At the SCAN level, Bi at the Sn position in SnLa2O5 (Pbam) (substituted fraction x = 1/4) shows a net spin magnetization integrated over the cell of 0.938 μ_B and a largest local spin magnetic moment μ_spin of 0.131 μ_B.
According to r2SCAN+rVV10, Fe at the Zn position (site 1 of 3) in Zn3Hg2Se3Te2 (Cm) (substituted fraction x = 1/9) has a net spin magnetization integrated over the cell of 4 μ_B and a largest local spin magnetic moment μ_spin of 3.374 μ_B.
According to GGA-PBEsol, Ta substituting for Al in Ti4AlN3 (P63/mmc) (25% Ta) (remark: doubtful) has a net spin magnetization integrated over the cell of 0.106 μ_B and a largest local spin magnetic moment μ_spin of 0.017 μ_B.
At the r²SCAN level, Cu at the Mg position in SnSc2MgO6 (R3) (substituted fraction x = 1/4) shows a net spin magnetization integrated over the cell of 1 μ_B and a largest local spin magnetic moment μ_spin of 0.683 μ_B.
At the vdW-DF-C09 level, a neutral native Bi interstitial in CsMg4SbBi2 (P4/mmm) (supercell size: 32 atoms) (remark: doubtful) shows a net spin magnetization integrated over the cell of 0.148 μ_B and a largest local spin magnetic moment μ_spin of 0.014 μ_B.
According to r2SCAN-L, vanadium at the Se position (site 2 of 2) in beta-SeO2 (substituted fraction x = 1/8) has a net spin magnetization integrated over the cell of 1 μ_B and a largest local spin magnetic moment μ_spin of 0.991 μ_B.
At the r²SCAN level, F at the O position in PbMnTeO6 (P312) (with 16.7% fluorine) (remark: not the ground state) shows a net spin magnetization integrated over the cell of 4 μ_B and a largest local spin magnetic moment μ_spin of 3.424 μ_B.
According to mBJ, O substituting for N (site 2 of 3) in Zn3MoN4 (Pmn21) (1 in 16) has a net spin magnetization integrated over the cell of 1 μ_B and a largest local spin magnetic moment μ_spin of 0.721 μ_B.
According to GGA-PBEsol, Ca at the Y position (site 1 of 2) in Sc3Y2LaO9 (P1) (substituted fraction x = 1/4) (remark: doubtful: it relaxed to a cell whose proportions differ from the given one's by over 8%) has a net spin magnetization integrated over the cell of 0.999 μ_B and a largest local spin magnetic moment μ_spin of 0.218 μ_B.
At the WC level, Mo at the Ti position in ordered inverse spinel TiZn2O4 (substituted fraction x = 1/4) shows a net spin magnetization integrated over the cell of 2 μ_B and a largest local spin magnetic moment μ_spin of 1.436 μ_B.
At the M06-SX level, La at the Eu position in EuHCl (P4/nmm) (substituted fraction x = 1/8) (remark: doubtful) shows a net spin magnetization integrated over the cell of 49.5 μ_B and a largest local spin magnetic moment μ_spin of 6.810 μ_B.
At the r²SCAN level, neutral antisite Mo on the Se sublattice (next to 2 Mo and 1 W) in a sheet of VMoWSe6 (supercell size: 27 atoms) (remark: doubtful) shows a net spin magnetization integrated over the cell of 1 μ_B and a largest local spin magnetic moment μ_spin of 1.099 μ_B.
At the HSE level, Mn substituting for Fe (site 1 of 2) in Sr2LaFe3O9 (P-3m1) (1 in 9) shows a net spin magnetization integrated over the cell of 38 μ_B and a largest local spin magnetic moment μ_spin of 3.811 μ_B.
At the r²SCAN level, Hf at the In position in InAgSiSe4 (I-4) (substituted fraction x = 1/5) shows a net spin magnetization integrated over the cell of 1 μ_B and a largest local spin magnetic moment μ_spin of 0.430 μ_B.
According to BEEF-vdW, Pb at the In position in InO (I4/mmm) (with 10% lead) (remark: doubtful: the moment doesn't fit the electron count, so bands are partly filled on this k-mesh) has a net spin magnetization integrated over the cell of 0.556 μ_B and a largest local spin magnetic moment μ_spin of 0.127 μ_B.
According to r²SCAN, In at the vanadium position in α-TeVO4 (substituted fraction x = 1/8) has a net spin magnetization integrated over the cell of 6 μ_B and a largest local spin magnetic moment μ_spin of 0.820 μ_B.